Computed values

MgCu8 [I4/mmm, No. 139]; r2SCAN; interband ε2 (0.5 eV) 42; interband ε2 (0.75 eV) 13; interband ε2 (1 eV) 6.3; interband ε2 (1.25 eV) 3.5; interband ε2 (1.5 eV) 2.3; interband ε2 (2 eV) 4.2